Calculated properties

Crystal & Space group & System & Method & Remark & Result & experiment \\
\hline
CsTlCaBrI3 & Imm2 & - & DFT (LDA) & - & effective mass of electrons 0.76 m₀ & - \\
Mg4CuGa & I422 & - & DFT (LDA) & - & average volume per atom 18.1 A^3/atom & - \\
CuRhZrSc & F-43m, #216 & (001) biaxial strain, ε = +2.25% & PET-OMAD-S (machine-learned potential) & - & average volume per atom 17.0 A^3/atom & - \\
Ga3In3Se2STe3 & P1, #1 & - & DFT (LDA) & - & hole eff. mass (directional harmonic avg.) 0.224 m₀ & - \\
MoWNbTa & P4mm, #99 & - & DFT-r2SCAN & - & DOS near E_F (about ±0.2 eV) 0.640 states/eV per atom; ⟨v_F⟩ 6.927 10⁵ m/s; polarization-averaged intraband plasma energy 7.802 eV; ab-plane unscreened plasma frequency 7.849 eV; c-axis unscreened plasma energy 7.708 eV; bulk resistivity × MFP, directional mean 7.218 10⁻¹⁶ Ω m² & - \\
SnBaNaK & F-43m, #216 & - & DFT-HSE06 & doubtful: it includes the strain energy of another functional's geometry & heat of formation -0.33 eV/atom & - \\
RuInLiH6 & P312, #149 & - & DFT-r2SCAN & - & softest optical mode frequency at q = 0 (negative if unstable) 81.59 cm-1; average ε_∞ 4.928; static refractive index n(0) averaged over directions 2.220; birefringence (n_e − n_o) -0.516 & - \\
LaYO2 & R-3m & - & DFT-r2SCAN & - & softest optical mode frequency at q = 0 (negative if unstable) 97.15 cm-1 & - \\
Mo2BP & P63/mmc, #194 & - & PET-OMAD-S (machine-learned potential) & - & average volume per atom 12.7 A^3/atom & - \\
TaRh2Zn & P4/mmm & - & DFT-PBEsol & - & DOS near E_F (about ±0.2 eV) 0.743 states/eV per atom; ⟨v_F⟩ 4.643 10⁵ m/s; arithmetic mean of the Voigt and Reuss shear moduli 63.60 GPa; VRH-averaged elastic modulus E 173.8 GPa; elastic stiffness c11 273.6 GPa; elastic stiffness c12 174.0 GPa & - \\
BaPbF4 & P4/mmm & - & r2SCAN+rVV10 & - & average volume per atom 18.2 A^3/atom & - \\
Ga5InN5Sb & P3m1, #156 & - & DFT-r2SCAN & - & calculated bandgap energy 0.00 eV & - \\
FeCrW2 & Fm-3m, #225 & - & DFT-HSE06 & without LO-TO splitting & highest optical phonon frequency at Γ 285 cm-1 & - \\
PbSnCu4Se6 & Cm, #8 & - & DFT-HSE06 & - & heat of formation -0.34 eV/atom & - \\
rutile GeO2 & - & under uniaxial strain of +2% in the [110] direction, other dimensions fixed & DFT (LDA) & - & strain energy per atom 5.587 meV/atom; σ_uniaxial (tensile > 0) 9.465 GPa & - \\
CdSbAs & P3m1, #156 & - & PET-OMAD-S (machine-learned potential) & - & elastic stiffness c44 24.25 GPa; Hill-averaged Poisson ratio 0.330; speed of sound (longitudinal, polycrystalline) 2.975 km s⁻¹; polycrystalline transverse sound velocity 1.499 km s⁻¹; θ_D from elastic constants 172.7 K & - \\
Ga2In3N5 & I-4m2, #119 & - & WC & doubtful: it includes the strain energy of another functional's geometry & heat of formation -0.35 eV/atom & - \\
InSc6N7 & I4/mmm, #139 & - & N12 & - & heat of formation -1.43 eV/atom & - \\
AlCuPdRh & F-43m, #216 & at 6 GPa & DFT-PBEsol & without LO-TO splitting & highest optical phonon frequency at Γ 307 cm-1 & - \\
Pd2Cu3In & P-62m & - & DFT-PBEsol & - & elastic stiffness c33 253.6 GPa; elastic stiffness c44 44.37 GPa; polarization-averaged intraband plasma energy 7.061 eV; ab-plane unscreened plasma frequency 6.928 eV; c-axis unscreened plasma energy 7.319 eV; bulk resistivity × MFP, directional mean 8.545 10⁻¹⁶ Ω m² & - \\
Ga3AgAs2Se2 & P-4m2, #115 & +2.4% biaxial strain in (110), no Poisson relaxation & DFT-r2SCAN & - & strain energy per atom 11.59 meV/atom; half-trace of the in-plane stress tensor (compression negative) 3.052 GPa & - \\
HgBa3N2O & P4/mmm, #123 & - & DFT-HSE06 & - & average volume per atom 23.1 A^3/atom & - \\
NaCl-type CdS & - & (110) biaxial strain, ε = +1% & DFT (LDA) & - & strain energy per atom 1.598 meV/atom; half-trace of the in-plane stress tensor (compression negative) 1.351 GPa & - \\
spinel Ga2CuO4 & - & - & DFT-r2SCAN & doubtful: the cell's symmetry or starting geometry may have kept it from a lower structure & D_calc 6.156 g/cc & density = 6.17 g/cm³ (spinel, X-ray density) \\